Computed values

According to DFT (r2SCAN), Ni2As [#129] has a width of hyperbolic range of 0.00 eV and a mean interband ε2 from 800 to 2500 nm of 27.
According to DFT (r2SCAN), AgAl [#11] has a width of hyperbolic range of 0.00 eV and a mean interband ε2 from 800 to 2500 nm of 43.